DFT results

Mg2CdZn3O6 (R3); hybrid DFT (HSE06) (remark: doubtful: it includes the strain energy of another functional's geometry); ΔE_mix vs. P3m1 MgZnO2 and P3m1 CdZnO2: -7.632 meV/atom